Computed values

DFT (LDA) run on HfO2 with molybdenum on 6.25% of its cation sites and charge-compensating vacancies on 3.12% of its cation sites, in the polar orthorhombic Pca2_1 phase, stress-free, one SQS (Hf29Mo2O64), homogeneous switching, polar layers become spacers and spacers become polar (remark: not checked against measurements; another path to the same state is lower) finished: switching barrier Eb = 122.2 meV per formula unit
DFT (PBEsol) run on Cr-doped wurtzite AlN with Cr on 4.17% of cation sites, σ = 0, Al46Cr2N48 SQS (one configuration), homogeneous P reversal, wurtzite → h-BN-like → inverted wurtzite (remark: not checked against measurements) finished: switching barrier Eb = 161.9 meV per formula unit, energy difference between the reversed and initial states at fixed dopant positions = 0.0 meV per formula unit
r2SCAN+rVV10 run on ZrO2 (polar orthorhombic Pca2₁) doped with Mg on 3.12% of the cation sublattice and charge-balanced by vacancies on 1.56% of O sites, (111)-oriented film at -2% biaxial strain, single Zr31MgO63 special quasirandom structure, lowest unconstrained polarization-switching path found for 32 formula units (remark: not checked against measurements; its saddle is one of uniform reversal) finished: switching barrier Eb = 19.6 meV per formula unit
HSE06 on r2SCAN+rVV10 geometries run on wurtzite GaN with 50% Sc on the cation sublattice, the Sc atoms filling neighboring basal planes in turn, σ = 0, Ga24Sc24N48 cell, lowest unconstrained +P → −P path found for 48 f.u. (remark: not checked against measurements) finished: switching barrier Eb = 69.4 meV per formula unit
DFT (PBEsol) run on polar orthorhombic (Pca21) HfO2 with La on 12.5% of the cation sites and W on 6.25% of the cation sites, 0 GPa, one Hf26La4W2O64 quasirandom supercell, spatially uniform +P to −P switching, cross-plane oxygen motion through Pbcm (remark: not checked against measurements) finished: switching barrier Eb = 161.0 meV per formula unit, energy difference between the reversed and initial states at fixed dopant positions = -2.5 meV per formula unit, ½ΔP on switching, c-axis component = 74.2 μC/cm²
HSE06 on r2SCAN+rVV10 geometries run on Ce-doped o-ZrO2 (Pca2₁) at 12.5% cation substitution with clustered dopants, σ = 0, Zr28Ce4O64 cell, lowest unconstrained +P → −P path found for 32 f.u. (remark: not checked against measurements) finished: switching barrier Eb = 21.6 meV per formula unit
HSE06 on r2SCAN+rVV10 geometries run on HfO2 (polar orthorhombic Pca2₁) doped with Mg on 3.12% of the cation sublattice and charge-balanced by vacancies on 1.56% of O sites, film orientation (111), biaxial strain +3%, one Hf31MgO63 SQS, switching path: uniform, via Pbcm, oxygen through the cation planes (remark: not checked against measurements) finished: switching barrier Eb = 198.8 meV per formula unit
DFT (PBEsol) run on wurtzite Al0.75Sc0.25N with Y on 16.7% of the cation sites, (0001) film at -3% biaxial strain, one quasi-random Al28Sc12Y8N48 cell, lowest unconstrained path found for polarization reversal in 48 formula units (remark: not checked against measurements) finished: switching barrier Eb = 51.2 meV per formula unit
r2SCAN+rVV10 run on polar orthorhombic (Pca21) HfO2 with Sc on 6.25% of the cation sites and Nb on 6.25% of the cation sites, zero stress, one Hf28Sc2Nb2O64 SQS supercell, coherent switching path through the t-phase (remark: not checked against measurements) finished: switching barrier Eb = 78.4 meV per formula unit, energy difference between the reversed and initial states at fixed dopant positions = -0.7 meV per formula unit, ½ΔP on switching, c-axis component = 54.5 μC/cm²
HSE06 on r2SCAN+rVV10 geometries run on polar orthorhombic (Pca21) Hf0.5Zr0.5O2, (001)-oriented film at -1% biaxial strain, single Hf16Zr16O64 special quasirandom structure, lowest unconstrained polarization-switching path found for 32 formula units (remark: not checked against measurements) finished: switching barrier Eb = 36.0 meV per formula unit
DFT (LDA) run on wurtzite Al0.75Sc0.25N with silicon substituted on 12.5% of cation sites and a compensating cation-vacancy concentration of 4.17% of cation sites, σ = 0, Al28Sc12Si6N48 SQS (one configuration), lowest path found for P reversal of 48 f.u., no constraint on the path (remark: not checked against measurements) finished: switching barrier Eb = 64.8 meV per formula unit
DFT (r2SCAN) run on polar orthorhombic (Pca21) Hf0.5Zr0.5O2 with La on 6.25% of the cation sites and Ta on 6.25% of the cation sites, stress-free, one quasi-random Hf14Zr14La2Ta2O64 cell, uniform polarization reversal with oxygen crossing the cation planes, through Pbcm (remark: not checked against measurements) finished: switching barrier Eb = 145.6 meV per formula unit, energy difference between the reversed and initial states at fixed dopant positions = 0.9 meV per formula unit, ½ΔP on switching, c-axis component = 69.3 μC/cm²